First-principles data

ScTa6Sn6 (space group P6/mmm) was studied in r²SCAN, where its maximum ρλ over the transport axes equals 51.0 ×10⁻¹⁶ Ω m².
Within r2SCAN+rVV10, BaCuBr3 (space group P2_1/c) is found to have a shortest Cu–Br distance of 2.39 angstrom and a shortest Ba–Br distance of 3.28 angstrom.
CaYZn10 (space group Pmmm) was studied in r²SCAN, where its maximum ρλ over the transport axes equals 19.3 ×10⁻¹⁶ Ω m².
Within r²SCAN, W3Co20B6 (space group Fm-3m) is found to have a number of 5d electrons per tungsten atom in filled states of 4.9, a normalized first moment of the occupied W 5d projected density of states about EF of -3.63 eV, a number of 3d electrons per cobalt atom in filled states of 7.8, a normalized first moment of the occupied Co 3d projected density of states about EF of -2.60 eV, a number of 2p electrons per boron atom in filled states of 2.8 and a normalized first moment of the occupied B 2p projected density of states about EF of -4.79 eV.
PdIrVS4 (space group Imma) was studied in r²SCAN, where its number of 3p electrons per sulfur atom in filled states equals 4.5 and its normalized first moment of the occupied S 3p projected density of states about EF equals -4.26 eV.
Hf3V8Al (space group R3m) was studied in r²SCAN, where its density of states at the Fermi level with spin-orbit coupling equals 1.07 per eV per atom and its SOC-corrected cohesive energy equals 4.90 eV per atom.
Within r²SCAN, Na5TbW4O16 (space group I41/a) is found to have an E_f of -2.53 eV per atom.
RuRhZnSi (space group F-43m) was studied in r²SCAN, where its Re(ε) at 633 nm equals 4.0 and its imaginary dielectric function ε2(633 nm) equals 12.
CaCrFeP2 (space group I-4m2) was studied in r²SCAN, where its magnetic moment per atom equals 0.00 μ_B/atom.
Within r²SCAN, SiO2 (space group P213) is found to have a shortest Si–O distance of 1.60 angstrom.
Within r2SCAN+rVV10, Ag2SiSe3 (space group Cc) is found to have an elastic stiffness constant C46 of -3.3 GPa.
Within r²SCAN, Sr3Ag2Zn2 (space group C2/m) (remark: metallic, and in good metals electrons carry most of the heat) is found to have a bulk modulus divided by modulus of rigidity of 2.74, a longitudinal sound velocity of 3.11 km s⁻¹, a transverse sound velocity of 1.54 km s⁻¹, a mean sound speed of 1.73 km s⁻¹, a Debye temperature of 167 K and a theoretical minimum κL of 0.36 W/m·K.